Task: estimate the r2SCAN meta-GGA result for BiRu₈Y₆Sb in P2/m.
Answer: mean interatomic distance between antimony and its 8 nearest neighbouring atoms 2.843 Å and mean interatomic distance between bismuth and its 8 nearest neighbouring atoms 2.896 Å